Calculated properties

BiHgF3 (R3m) by PBE with spin-orbit coupling => overall share of the conduction edge's spins on one axis in PBE 50 %, valley splitting of the valence edge in PBE 0.000 meV